With r2SCAN, we obtain for ZnCoON (P4/nmm) (at 300 K) a lattice thermal conductivity of 19 W/(m K), an isotopically pure lattice thermal conductivity of 20 W/(m K), a lattice thermal conductivity in 100 nm grains of 10 W/(m K), a lattice thermal diffusivity of 7.0 mm²/s, an isochoric heat capacity of 2.78 MJ/(m³ K) and a heat capacity weighted anharmonic linewidth percent of frequency of 2.1.
With r2SCAN, we obtain for MgV2O6 (C2/m) (at 300 K) a lattice thermal conductivity of 3.5 W/(m K), an isotopically pure lattice thermal conductivity of 3.5 W/(m K), a lattice thermal conductivity in 100 nm grains of 3.2 W/(m K), a lattice thermal diffusivity of 1.5 mm²/s, an isochoric heat capacity of 2.30 MJ/(m³ K) and a heat capacity weighted anharmonic linewidth percent of frequency of 4.2.
Calculations on SrCu₂GeS₄ (P3₂21, #154) (300 K) with r2SCAN yield a lattice thermal conductivity of 1.7 W/(m K), an isotopically pure lattice thermal conductivity of 1.7 W/(m K), a lattice thermal conductivity in 100 nm grains of 1.2 W/(m K), a lattice thermal diffusivity of 0.95 mm²/s, an isochoric heat capacity of 1.83 MJ/(m³ K) and a heat capacity weighted anharmonic linewidth percent of frequency of 4.3.
Calculations on Cu₃TaTe₂Se₂ (Cmm2, #35) (300 K) with r2SCAN+rVV10 yield a lattice thermal conductivity (a) of 5.0 W/(m K), a lattice thermal conductivity (b) of 4.8 W/(m K) and a lattice thermal conductivity (c) of 4.7 W/(m K).